First-principles data

When Li2LaYSe4 (No. 10) is calculated with r2SCAN+SOC, the SO split-off energy is 0.40 eV, the valence-band spin splitting is 0.00 meV, the valence-band spin-splitting coefficient α is 0.00 eV Å, the conduction-band spin splitting is 0.00 meV and the conduction band spin splitting parameter αc is 0.00 eV Å.
We ran r2SCAN+SOC on AgSc5Se8 (No. 216) and found that its SO split-off energy is 0.24 eV, its valence-band spin splitting is 0.00 meV and its conduction-band spin splitting is 0.00 meV.
When SrY2Te4 (No. 10) is calculated with r2SCAN+SOC, the SO split-off energy is 0.86 eV, the valence-band spin splitting is 0.00 meV, the valence-band spin-splitting coefficient α is 0.00 eV Å, the conduction-band spin splitting is 0.00 meV and the conduction band spin splitting parameter αc is 0.00 eV Å.
When spinel Y2MgSe4 is calculated with r2SCAN+SOC, the SO split-off energy is 0.39 eV, the valence-band spin splitting is 0.00 meV, the valence-band spin-splitting coefficient α is 0.00 eV Å, the conduction-band spin splitting is 0.00 meV and the conduction band spin splitting parameter αc is 0.00 eV Å.
We ran r2SCAN+SOC on FrMg4P3 (No. 123) and found that its SO split-off energy is 0.12 eV, its valence-band spin splitting is 0.00 meV, its valence-band spin-splitting coefficient α is 0.00 eV Å, its conduction-band spin splitting is 0.00 meV and its conduction band spin splitting parameter αc is 0.00 eV Å.
When BaLaAgSeS2 (No. 63) is calculated with r2SCAN+SOC, the SO split-off energy is 0.13 eV, the valence-band spin splitting is 0.00 meV, the valence-band spin-splitting coefficient α is 0.00 eV Å, the conduction-band spin splitting is 0.00 meV and the conduction band spin splitting parameter αc is 0.00 eV Å.
We ran r2SCAN+SOC on Sr2InVO6 (No. 225) and found that its SO split-off energy is 0.018 eV, its valence-band spin splitting is 0.00 meV, its valence-band spin-splitting coefficient α is 0.00 eV Å, its conduction-band spin splitting is 0.00 meV and its conduction band spin splitting parameter αc is 0.00 eV Å.
When La3BeInS7 (No. 173) is calculated with r2SCAN+SOC, the SO split-off energy is 0.11 eV, the valence-band spin splitting is 5 meV, the valence-band spin-splitting coefficient α is 0.12 eV Å and the conduction-band spin splitting is 0.00 meV.
We ran r2SCAN+SOC on Be4TeO7 (No. 216) and found that its SO split-off energy is 0.011 eV, its valence-band spin splitting is 0.00 meV and its conduction-band spin splitting is 0.00 meV.
We ran r2SCAN+SOC on TaMnRuSn (F-43m) and found that its SO split-off energy is 0.083 eV, its valence-band spin splitting is 0.00 meV and its conduction-band spin splitting is 0.00 meV.
When Ga3AlP4 (P-43m) is calculated with r2SCAN+SOC, the SO split-off energy is 0.076 eV, the valence-band spin splitting is 0.00 meV and the conduction-band spin splitting is 0.00 meV.
When RbAg3Zn4F12 (Im-3) is calculated with r2SCAN+SOC, the SO split-off energy is 0.017 eV, the valence-band spin splitting is 0.00 meV, the valence-band spin-splitting coefficient α is 0.00 eV Å, the conduction-band spin splitting is 0.00 meV and the conduction band spin splitting parameter αc is 0.00 eV Å.